Simulation summary

Q: What does r2SCAN+rVV10 give for HfZrO4(001) [P-1] [baddeleyite (001)] on top of Bi12GeO20(100) [I23]?
A: The work of separation is 1.38 J/m², the shortest distance across is 2.03 Å and the interface dipole is 1.12 eV.